DFT results

A Cl atom (bonded to Mo) of intact adsorbed MoCl5 on bare (110)-oriented tantalum surface (coverage 0.81 per nm²) was studied in r2SCAN ΔSCF on r2SCAN+rVV10 geometries (remark: its lab check passed, but had no case like this; at best metastable, as a reacted form is lower; a charge-transfer final state, so the main line may lie higher), where its Cl 2p3/2 binding energy (referenced to the Fermi level, calibrated to one measured line) equals 197.34 eV.
A Cl atom (in Cl3Si; bonded to Si; Cl-Si 2.11 Å) of the adsorbed product of the step Si2Cl6 → SiCl3* + SiCl3* (SiCl3 = trichlorosilyl) on pristine MgO(100) (coverage 0.71 per nm²) was studied in r2SCAN ΔSCF on r2SCAN+rVV10 geometries (remark: its lab check passed, but had no case like this; the product may have lower forms), where its BE(Cl 2p3/2) relative to E_vac of the surface prior to adsorption (single-line experimental calibration) equals 203.03 eV.
Within PBEsol ΔSCF on r2SCAN+rVV10 geometries, a Cl atom (in BCl2; bonded to B, and to Pt of the surface) of the adsorbed product of the step BCl3 → BCl2* + Cl* on bare (111)-oriented platinum surface (coverage 0.94 per nm²) (remark: its lab check passed, but had no case like this; the program warned about the relaxation's electronic state; the product may have lower forms) is found to have a Cl 2p3/2 binding energy (referenced to the Fermi level, calibrated to one measured line) of 198.56 eV.
Within PBEsol ΔSCF on r2SCAN+rVV10 geometries, a Cl atom (bonded to Hf, and to Ti of the surface; one of 2 alike) of intact adsorbed HfCp2Cl2 on bare TiN(100) (coverage 0.86 per nm²) (remark: its lab check passed, but had no case like this) is found to have a Cl 2p3/2 binding energy (referenced to the Fermi level, calibrated to one measured line) of 199.47 eV.
Within HSE06 ΔSCF on r2SCAN+rVV10 geometries, a Cl atom (bonded to Si of the surface; one of 2 alike) of reacted Cl2 (split into 2 × Cl (on Si)) on bare β-Si3N4(0001) (coverage 0.67 per nm²) (remark: its lab check passed, but had no case like this; the surface is metastable, as it has a lower form; other products may be lower) is found to have a BE(Cl 2p3/2) relative to E_vac of the surface prior to adsorption (single-line experimental calibration) of 204.75 eV.
A Cl atom (in ClH2Si; bonded to Si) of reacted SiH2Cl2 (split into ClFH2Si (with F from the slab, with no bond to the surface) and Cl (on Al)) on AlN(10-10), with one F on each top Al and one H on each top N (coverage 1.08 per nm²) was studied in HSE06 ΔSCF on r2SCAN+rVV10 geometries (remark: its lab check passed, but had no case like this; other products may be lower), where its BE(Cl 2p3/2) relative to E_vac of the surface prior to adsorption (single-line experimental calibration) equals 206.28 eV.
A Cl atom (bonded to Al of the surface; one of 2 alike) of intact adsorbed Si2Cl6 on bare (111)-oriented aluminum surface (coverage 0.91 per nm²) was studied in PBEsol ΔSCF on r2SCAN+rVV10 geometries (remark: its lab check passed, but had no case like this; partly dissociated, with a bond stretched by over 18%; at best metastable, as a reacted form is lower), where its Cl 2p3/2 binding energy (referenced to the Fermi level, calibrated to one measured line) equals 198.78 eV.
Within r2SCAN ΔSCF on r2SCAN+rVV10 geometries, a Cl atom (bonded to Si) of intact adsorbed SiH2Cl2 on bare (110)-oriented tungsten surface (coverage 0.88 per nm²) (remark: its lab check passed, but had no case like this; at best metastable, as a reacted form is lower) is found to have a Cl 2p3/2 binding energy (referenced to the Fermi level, calibrated to one measured line) of 199.10 eV.